DFT results

| Formula | Space group | Case | Method | Remark | Result |
|---|---|---|---|---|---|
| Ru3Ti2 | I4/mmm, no. 139 | - | r2SCAN | - | density of states within about 0.2 eV of the Fermi energy 0.696 states/eV per atom; unscreened plasma energy averaged over polarisation directions 4.357 eV; ωp (basal plane) 4.824 eV; c-axis unscreened plasma energy 3.226 eV; directionally averaged resistivity–mean free path product 11.16 10⁻¹⁶ Ω m²; bulk resistivity × MFP, basal plane 9.311 10⁻¹⁶ Ω m² |
| GeNi2Si5Sr2 | Amm2, no. 38 | at 2 GPa | r2SCAN+rVV10 | - | density of states within about 0.2 eV of the Fermi energy 0.285 states/eV per atom |
| AlB2-type B2Zr | P6/mmm, no. 191 | strained +6.75% in shear between [11-20] and [1-100] | HSE12+SOC | - | density of states within about 0.2 eV of the Fermi energy 0.077 states/eV per atom; E(ε) − E(0) 41.49 meV atom⁻¹; shearing stress 19.32 GPa |
| SSe3TaW | Pm, no. 6 | (001)-plane biaxial strain: -1.5% | rVV10 | doubtful: the cells may differ in a second way, such as a distortion that only some of them made, so their differences needn't come from the stated change | density of states within about 0.2 eV of the Fermi energy 0.602 states/eV per atom |
| AgAuCa2 | P4/mmm, no. 123 | - | PBEsol | - | density of states within about 0.2 eV of the Fermi energy 0.685 states/eV per atom; average Fermi velocity 6.267 10⁵ m/s; arithmetic mean of the Voigt and Reuss shear moduli 21.35 GPa; isotropic Young's modulus in the Voigt–Reuss–Hill (VRH) scheme 56.08 GPa; c11 81.14 GPa; c12 28.95 GPa |
| CInZr2 | R-3m, no. 166 | - | TM | - | density of states within about 0.2 eV of the Fermi energy 0.282 states/eV per atom; average Fermi velocity 5.402 10⁵ m/s |
| Ga3Mg2 | R-3m, no. 166 | - | PBEsol | - | density of states within about 0.2 eV of the Fermi energy 0.334 states/eV per atom |
| AlGe2LaTi | I-4m2, no. 119 | - | WC | doubtful: the average over energy may be far from the value at the Fermi level itself, and can even change the other way | density of states within about 0.2 eV of the Fermi energy 0.737 states/eV per atom |
| Al2Pt5Sc | I4/mmm, no. 139 | - | PBEsol | - | density of states within about 0.2 eV of the Fermi energy 0.204 states/eV per atom; arithmetic mean of the Voigt and Reuss shear moduli 92.22 GPa; isotropic Young's modulus in the Voigt–Reuss–Hill (VRH) scheme 242.0 GPa; c11 309.4 GPa; c12 165.0 GPa; c13 172.2 GPa |
| ZrRhAl5 | P4/mmm | - | r2SCAN | - | density of states within about 0.2 eV of the Fermi energy 0.300 states/eV per atom |
| In2La5N2Sc | I4/mmm, no. 139 | - | PBEsol | - | density of states within about 0.2 eV of the Fermi energy 0.577 states/eV per atom |
| C3Cr2Ta2 | C2/m, no. 12 | +3% biaxial strain in (010), no Poisson relaxation | LDA | - | density of states within about 0.2 eV of the Fermi energy 0.516 states/eV per atom |
| MoN | P63/mmc | at 6 GPa | mBEEF | - | density of states within about 0.2 eV of the Fermi energy 0.341 states/eV per atom |
| MoTi5 | Cmmm, no. 65 | - | BEEF-vdW | - | density of states within about 0.2 eV of the Fermi energy 1.518 states/eV per atom |
| AgAuLaMg | R3m, no. 160 | - | HSE06 | - | density of states within about 0.2 eV of the Fermi energy 0.628 states/eV per atom; average Fermi velocity 5.829 10⁵ m/s |
| CGe2Si3 | I-4m2, no. 119 | under uniaxial strain of -3.6% in the [110] direction, other dimensions fixed | GFN1-xTB (tight binding) | - | density of states within about 0.2 eV of the Fermi energy 0.076 states/eV per atom; E(ε) − E(0) 12.53 meV atom⁻¹; uniaxial stress (+ tensile, − compressive) -6.048 GPa |